Calculated properties

Calculations on gaseous AlMe2(NHtBu) (name: (tert-butylamido)dimethylaluminium) with CCSD(T)//ωB97X-D3(BJ) (remark: not checked against measurements) yield a first adiabatic ionization energy of 8.06 eV.